crystal, symmetry, method, result
hexagonal Mo1 Ru7, #187, DFT (r2SCAN), Fermi-level DOS projected onto Mo 4d orbitals (per eV per Mo atom) 0.36; Fermi-level DOS projected onto Ru 4d orbitals (per eV per Ru atom) 0.73
orthorhombic Ca1 Li1 Sb1, #62, DFT (r2SCAN), elastic shear modulus 29.4 GPa; Young's modulus 70.2 GPa; Poisson coefficient 0.19; volumetric mass density 3.80 g cm⁻³; bulk modulus B 36.6 GPa; universal elastic anisotropy index 0.57